First-principles data

Task: estimate the DFT-PBE result for the WCrGe2Si2(010) surface in Amm2, #38 (9.1 Å film) (remark: doubtful).
Answer: work function φ 4.35 eV

Task: estimate the DFT-PBE result for a two-dimensional (2D) nanosheet of BiTaSe4.
Answer: work function φ 5.38 eV

Task: estimate the vdW-DF2 result for a (0001)-oriented film of NbSi2 (about 13 Å thick, with Hf for the outermost Nb).
Answer: work function φ 3.48 eV

Q: What does DFT (LDA) give for a two-dimensional (2D) nanosheet of GeBiSbSe4 (remark: doubtful)?
A: The work function φ is 5.60 eV.

Q: What does DFT-PBEsol give for a (001)-oriented film of MgCuAl2 (about 11 Å thick, with Tl for the outermost Al)?
A: The work function φ is 4.12 eV.

Q: What does r2SCAN+rVV10 give for the hexagonal MoP(11-20) surface (6.4 Å film)?
A: The work function φ is 4.67 eV.

Q: What does DFT-r2SCAN give for the AgAl(10-11) surface in R-3m, #166 (7.7 Å film)?
A: The work function φ is 4.07 eV.

Task: estimate the DFT-PBEsol result for the orthorhombic NiGe(100) surface in Pnma, #62 (8.0 Å film).
Answer: work function φ 4.71 eV

Task: estimate the DFT-PBE result for the Ti2Pd3(001) surface in Cmcm, #63 (6.8 Å film).
Answer: work function φ 3.99 eV

Q: What does DFT (LDA) give for a two-dimensional (2D) nanosheet of ordered Hf0.5Zr0.5S1.5Te0.5 in Cm, #8 (2 layers) (remark: doubtful)?
A: The work function φ is 5.41 eV.

Q: What does DFT (LDA) give for the ordered Si1.5Ge0.5C(100) surface in I-4m2, #119 (9.8 Å film)?
A: The work function φ is 4.60 eV.

Q: What does DFT-PBE give for the (11-20) surface of NbVN2 in P3m1 (4.7 Å film)?
A: The work function φ is 3.59 eV.

Task: estimate the DFT-PBE result for the CoNiSnSi(110) surface in P4mm, #99 (6.8 Å film).
Answer: work function φ 4.41 eV

Q: What does DFT-PBE give for the (10-10) surface of TiNbC2 in R-3m (3.6 Å film)?
A: The work function φ is 3.60 eV.

Q: What does DFT (LDA) give for the CsCl-type HfRu(110) surface (13.6 Å film)?
A: The work function φ is 4.54 eV.

Q: What does DFT-PBEsol give for the L11 NiCu(10-10) surface (5.0 Å film)?
A: The work function φ is 4.85 eV.

Q: What does DFT-PBE give for the Mo(111) surface in Im-3m, #229 (4.5 Å film)?
A: The work function φ is 3.87 eV.
In the lab, the (111) surface of Mo (Im-3m) shows a work function of 4.55 eV (bcc, single crystal, (111) face).

Task: estimate the DFT-PBE result for Cd substituting for In in a sheet of InGaSeTe (25% Cd) (remark: doubtful).
Answer: work function φ 5.18 eV

Q: What does BLYP give for the monoclinic Nb6C5(110) surface (13.5 Å film)?
A: The work function φ is 2.61 eV.

Task: estimate the DFT-PBE result for a (001)-oriented film of Ru (about 9 Å thick).
Answer: work function φ 4.84 eV

Q: What does r2SCAN+SOC give for the TiPtSi(010) surface in Pnma, #62 (9.4 Å film)?
A: The work function φ is 4.75 eV.

Q: What does DFT-PBEsol give for the CrFeAs(100) surface in P4/nmm, #129 (7.1 Å film) (remark: doubtful)?
A: The work function φ is 4.58 eV.

Task: estimate the PBE+D3(BJ) result for a (11-20) slab of pilsenite (Bi4Te3) (4.4 Å film).
Answer: work function φ 4.07 eV

Q: What does r2SCAN+SOC give for the ordered WGe0.5Si1.5(010) surface in Cmmm, #65 (7.9 Å film)?
A: The work function φ is 4.53 eV.

Q: What does DFT-PBEsol give for the TiCu2Al(110) surface in P4mm, #99 (8.3 Å film)?
A: The work function φ is 4.10 eV.

Task: estimate the optB86b-vdW result for a (100)-oriented film of IrSi (about 8 Å thick).
Answer: work function φ 5.17 eV

Q: What does DFT-PBEsol give for the BaSi2(11-20) surface in P6/mmm, #191 (8.2 Å film)?
A: The work function φ is 3.19 eV.

Q: What does DFT-PBE give for the trigonal Ti2C(11-20) surface in R-3m, #166 (7.7 Å film)?
A: The work function φ is 3.12 eV.

Task: estimate the DFT-r2SCAN result for the orthorhombic RuB2(100) surface (7.1 Å film).
Answer: work function φ 4.87 eV

Q: What does DFT-PBE give for the Ti2Ag(110) surface in I4/mmm, #139 (4.0 Å film)?
A: The work function φ is 3.85 eV.

Task: estimate the DFT (LDA) result for a (001)-oriented film of MgO (about 8 Å thick, with Se for the outermost O).
Answer: work function φ 4.93 eV

Task: estimate the DFT-r2SCAN result for the B27 TiSi(100) surface (9.7 Å film).
Answer: work function φ 2.93 eV